First-principles data

crystal; symmetry; system; functional; remark; substitution energy [eV]
Mg2In9Sn; #123; point defect Al_Mg, 1-in-4 replacement; PET-OMAD-S (machine-learned potential); -; 0.69
Hf3ZrCN3; #221; point defect As_N, 1-in-12 replacement; PBEsol; -; 5.25
stannite-type Cu2CdSnS4; -; vanadium at the Cd position, 1-in-4 replacement; PET-OMat-S (machine-learned potential); -; 0.18
InSb; #156; point defect Ir_In, 1-in-18 replacement; r²SCAN+D3(BJ)-ATM; doubtful: it includes the strain energy of another functional's geometry; 1.83
Pt5Al3; #55; point defect Ni_Al (next to 2 Al and 10 Pt), 1-in-12 replacement; AM05; doubtful: it includes the strain energy of another functional's geometry; 1.89
AgCd2AlS4; #121; point defect Sn_Al, 1-in-4 replacement; PBEsol; -; 2.56
V2Al3; #83; point defect Ge_Al (next to 6 Al and 6 V), 1-in-18 replacement; HSE06; -; 0.36
VW3N4; #25; point defect Mo_W (site 1 of 3), 1-in-12 replacement; PBEsol; -; -0.49